Calculated properties

compound & case & functional & remark & result \\
\hline
the reaction Ta(NH)I* → Ta(NH)* + I* on N-terminated ε-TaN(10-11) & - & r²SCAN+rVV10//rev-vdW-DF2 & the same calculation in rev-vdW-DF2 missed its lab check & activation energy (E$_a$) relative to the adsorbed reactant state 0.27 eV \\
N on O's site in amorphous InGaZnO4 & at an O site originally bonded to Ga at 2.02 Å, In at 2.11 Å, In at 2.16 Å, In at 2.29 Å, Fermi level at the conduction band minimum, against ½N2 and ½O2 & HISS & a learned potential made the glass; not checked against measurements, and a related check on crystals missed; a single hole may be bound too weakly; one site in one model & formation energy in charge state 0 5.25 eV \\
gaseous NHtBu⁺ & singlet, rearranged, cation of: tert-butylaminyl radical & ωB97X-D3(BJ) & - & zero-point energy 3.780 eV \\
4H-SiC & hydrogen–chlorine complex ($\mathrm{H_{i}}$–$\mathrm{Cl_{C}}$), 4H polytype, charge -1, spin 1/2, on the hexagonal site of C, about C1 symmetry, nucleus: C with 4 Si at 1.84 to 1.89 Å, 1.84 Å from the atom with the most spin & PBEsol on HSE06 geometries & - & A$_{iso}$(¹³C) 17.3 MHz; b(¹³C) (where A∥ = a + 2b) 2.32 MHz; Voronoi spin population of the atom 0.029 electrons \\
dissociation of adsorbed CH$_3$CH$_2$CH$_3$ into CH$_3$CH$_2$CH$_2$* and H* on Al-terminated Al$_3$Ti(110) & - & harmonic transition-state theory on optB88-vdW//rev-vdW-DF2 & the same calculation in rev-vdW-DF2 missed its lab check on barriers & log10 k$_f$(200 °C) in s⁻¹ -4.6; log10 k$_f$(300 °C) in s⁻¹ -1.7; log10 k$_f$(400 °C) in s⁻¹ 0.3; log10 of the reverse rate coefficient in s⁻¹ per surface site at 300 °C, for unit coverages of the reacting species 3.2; base-10 logarithm of the reactive sticking coefficient at 300 °C -13.9 \\
the gas-phase reaction SbH2(vinyl) → SbH2 + vinyl & - & a collision-limit estimate on CCSD(T)//PBE0-D3(BJ) & not checked against measurements & upper-limit estimate of log10(k$_∞$ / s⁻¹) at T = 200 °C -11.3; upper-limit estimate of log10(k$_∞$ / s⁻¹) at T = 300 °C -6.2; upper-limit estimate of log10(k$_∞$ / s⁻¹) at T = 400 °C -2.5 \\
BuOH adsorbed on amorphous Si3N4 with 4.3 NH2 and 4.3 NH per nm² & undissociated, 0.86 molecules/nm² & r²SCAN+rVV10 & one small patch, and a learned potential made the glass; the surface is metastable, as it has a lower form & Q$_{Bader}$(adsorbate), net -0.05 e; VL shift upon adsorption 0.09 eV \\
an O vacancy in amorphous In-Ga-Zn oxide (In:Ga:Zn = 5:1:6) & mean over O sites bonded to 4 In & DFT (r2SCAN) & a learned potential made the glass; not checked against measurements & ΔE relative to the O-site average, q = +2 0.14 eV \\
SiI4 adsorbed on bare RuAl(110) & coverage 1.00 per nm², intact & r²SCAN+rVV10 & at best metastable, as a reacted form is lower in r2SCAN+rVV10 & E$_{def}$(surface) 0.25 eV; energy cost of distorting the adsorbate from its free geometry to its adsorbed geometry 2.26 eV; interaction term of the adsorption energy, with adsorbate and surface in their deformed geometries -5.18 eV; E$_c$^nl contribution to E$_{ads}$ -0.82 eV; ΔZPE_ads -0.01 eV; highest adsorbate harmonic frequency 341 cm^-1 \\
fluorinated α-Al2O3(0001), with 15.3 bridging F per nm² & etch step *AlF3 + *O + HF(g) + H2O(g) → *AlF3-F + *O-H + H2O(g) (HF splitting its H-F bond over AlF3 and O, with H2O as the proton's relay), lateral cell size: 1.37 nm² & transition-state theory on rev-vdW-DF2//r²SCAN+rVV10 & not checked against measurements; a lower path may exist; a surface atom is also pulled from its site & log₁₀ of the surface reaction rate constant k (s⁻¹) from the adsorbed state at 25 °C -41.5; log₁₀ of the surface reaction rate constant k (s⁻¹) from the adsorbed state at 250 °C -19.3; log₁₀ of the surface reaction rate constant k (s⁻¹) from the adsorbed state at 600 °C -7.6 \\
Si & vacancy–tin complex ($\mathrm{V_{Si}}$–$\mathrm{Sn_{Si}}$), spin-polarized, total moment 2 μB at charge state 0 and 1 μB at charge state -1 & DFT (r2SCAN) & it has rearranged away from the named sites; the spin is unsure; from an extrapolated curve; such barriers missed their lab check, and real ones can be far lower & classical barrier for hole capture at charge state -1 (configuration-coordinate diagram) 1.97 eV \\
clean Si(001)-(2×1) surface & reaction Ge (adatom) + Si (top layer) → Ge (top layer) + Si (adatom) (incorporation of an adatom), 2.36 nm² simulation cell & RPBE//r²SCAN+rVV10 & not checked against measurements & incorporation energy, with negative values meaning that incorporation is favored 0.06 eV \\
the gas-phase ion-pair formation e⁻ + Sn(NHMe)(NEtMe) → Sn(NHMe)⁻ + NEtMe⁺ (rearranged) + e⁻ & - & ωB97M-V//ωB97X-D3(BJ) & not checked against measurements & 0 K thermochemical threshold energy 7.25 eV \\
the gas-phase dissociative electron attachment e⁻ + Zr(OMe)3(SMe) → Zr(OMe)3 + SMe⁻ & - & B2GP-PLYP-D3(BJ)//ωB97X-D3(BJ) & not checked against measurements & 0 K thermochemical threshold energy 1.99 eV \\
bare (0001) face of ruthenium & reaction Si(OH)(OtBu)3 → Si(OtBu)3* + OH* (Si(OH)(OtBu)3 = tris(tert-butoxy)(hydroxy)silane), 1.01 nm² periodic slab model & RPBE//r²SCAN+rVV10 & r2SCAN+rVV10 missed its lab check on barriers; a lower path may exist; crowded by its periodic images & barrier height measured from the adsorbed state 1.91 eV; TS energy relative to separated reactants 2.56 eV \\
the gas-phase dissociative electron attachment e⁻ + 1-C6H12 → CH3CH2CH2CHCHCH2 + H⁻ & parent molecule: 1-hexene & ωB97M-V//ωB97X-D3(BJ) & not checked against measurements & 0 K thermochemical threshold energy 2.80 eV \\
the aqueous equilibrium [Co(H2PO4)(H2O)5]⁺ ⇌ [Co(HPO4)(H2O)5] + H⁺ & ligand, in any protonation state: phosphate & LC-ωPBE-D3(BJ)/SMD//B3LYP-D4 with no outer waters and a literature proton hydration energy & the same calculation in ωB97M-V/SMD missed its lab check; the method's mean absolute error on like measurements is 4.1 log units; a structure keeps a stray imaginary mode & −log₁₀ K$_a$ (T = 25 °C) 5.4 \\
gas-phase conversion of GeCl$_4$ to GeCl$_3$SiHCl$_2$ via silylation by SiH$_2$Cl$_2$ with release of HCl & - & CCSD(T)//ωB97X-D3(BJ) & not checked against measurements; its basis overbinds saddles with such heavy atoms, so the barrier is probably too low & ΔH‡(298 K) relative to separated reactants on the singlet surface 261.7 kJ mol⁻¹ \\
aqueous reaction of water with the GeSn model cluster GeH$_2$(OH)-SnH$_3$ that breaks the Ge–Sn bond & neat H₂O, direct path not via an adduct, 3 added explicit H₂O & LC-ωPBE-D3(BJ)/SMD//B3LYP-D4 & this method missed its lab check & free energy of activation ΔG$_{act}$ (25 °C, max. rise from reactants or any prior minimum) 132.6 kJ mol⁻¹; per-bond log10 TST rate (rate in s⁻¹) in water alone at T = 25 °C -10.4 \\
Ni(CH$_3$N(CH$_3$)CHCH(CH$_3$)O)* → Ni* + CH$_3$N(CH$_3$)CHCH(CH$_3$)O* on the Si-terminated NiSi$_2$(111) surface & - & rev-vdW-DF2 & this method missed its lab check & activation energy (E$_a$) relative to the adsorbed reactant state 0.65 eV \\
α-cristobalite SiO2(101) with 2.4 OSiMe3 and 2.4 OH per nm² & surface Si atom (bonded to O and 2 C, and to O of the adsorbate; 1.4 Å below the adsorbate-free surface's top heavy atom) beside reacted CF3COOH (turned into C3H4F3O2 (with CH3 from the slab, on Si)), coverage 0.61 per nm² & r²SCAN on r²SCAN+rVV10 geometries & one of several forms of this termination; other products may be lower & ground-state QTAIM charge of Si 3.00 e; net Bader charge of the core-ionized silicon atom, core-hole charge included 2.57 e \\
dissociation of MoFCl$_2$⁻ into MoCl$_2$ and F⁻ in the gas phase & - & ωB97M-V//ωB97X-D3(BJ) & not checked against measurements & ΔE$_{diss}$(0 K) 4.02 eV \\
Co(cyclo[CCHCHCHCH])(CO)2 adsorbed on Al/Co-terminated CoAl(110) & - & RPBE//rev-vdW-DF2 & the same calculation in rev-vdW-DF2 missed its lab check & E$_{form}$ using solid Co and CH$_4$, H$_2$O and H$_2$ gases as references 9.72 eV \\
the reaction Rh(chd)* + O* → Rh* + cyclo[CH(O)CHCH2CH2CHCH]* on Rh(211) & chd: 1,3-cyclohexadiene & rev-vdW-DF2 & the barrier may be too low, as DFT didn't follow the whole path & r(Rh···C) of the scissile bond in the transition structure 3.32 angstrom; C–O distance in the transition state, forming bond 2.09 angstrom; imaginary frequency of the transition state (magnitude, rigid slab) 339 cm^-1; q$_{ads}$(TS), net Bader charge -0.46 e; zero-point energy correction to the forward activation energy -0.02 eV \\